First-principles data

AuV (space group Pmma, orthorhombic), using the VPt cell parameters; r²SCAN (remark: without LO-TO splitting); top optical phonon 295 cm-1